Calculated properties

| Formula | Space group | Functional | Mean electron effective mass [m_e] |
|---|---|---|---|
| monoclinic CePuBr6 (cerium plutonium bromide) | C2/m, no. 12 | r²SCAN+rVV10 | 28.00 |